Formula  Case  Theory  Remark  Work function shift relative to the uncoated surface [eV]
clean Cu(111)  ordered monolayer of the amine C10H6F17N (R-NH2 → RNH2*, R = 1H,1H,2H,2H-perfluorodecyl), 2.6 molecules/nm², 1 per cell  optB88-vdW on rev-vdW-DF2 geometries  this kind of calculation missed its lab check; such changes were mostly too negative; noisy by about 0.05 eV  -1.02